MnLuO3 in Pnma | LDA+U | twist of the spin spiral, by the generalised Bloch theorem 0 ° per nm
Ni2Ge3O8 in Cmce | LDA+U | twist of the spin spiral, by the generalised Bloch theorem 206 ° per nm
o-MnTmO3 | LDA+U | twist of the spin spiral, by the generalised Bloch theorem 0 ° per nm